Computed values

Crystal  System  Functional  Remark  Result
H interstitial in low-density amorphous InGaZnO₄ (5.24 g/cm³)  realization no. 8 of the 168-atom cell, electron chemical potential at the CBM, atomic reference ½H₂  HISS  a learned potential made the glass; the activation energy is too high, to judge by measurements  lowest formation energy plus long-range migration barrier (charge +1) 0.88 eV
pristine In₀.₅Ga₀.₅As(110)  etch step CH2F2(g) → CH2F (on 1 As) + F (on 1 Ga) (CH2F2 breaking its C-F bond), in-plane cell area of 1.46 nm²  rev-vdW-DF2//r2SCAN+rVV10  not checked against measurements; the alloy is an ordered stand-in  adsorption energy before reaction (negative if bound) -0.30 eV; reaction energy (from the separated reactants to the product) -0.88 eV
a-Ta₂O₅ with 4.7 OH/nm²  reaction O-Ti(NMe2)3* + H2O → O-Ti(NMe2)2(OH)* + HNMe2 (co-reactant's ligand exchange; following O-H* + Ti(NMe2)4 → O-Ti(NMe2)3* + HNMe2; the grafted Ti is bonded to two O and one OH of the surface), surface supercell of 1.27 nm²  r2SCAN+rVV10  one patch of a glass that a learned potential made; other bonds change too  lower bound on the transition state's imaginary frequency 128 cm-1
chlorinated monoclinic HfO₂(1̄11), with 2.3 terminal Cl and 6.9 bridging Cl per nm²  C atom (bonded to H and 2 O) of intact adsorbed HCOOH, θ = 0.76 nm⁻²  r2SCAN ΔSCF on r2SCAN+rVV10 geometries  not checked against measurements  initial-state part of the C 1s shift (relative to C bonded to H and 2 O in gaseous HCOOH) 1.81 eV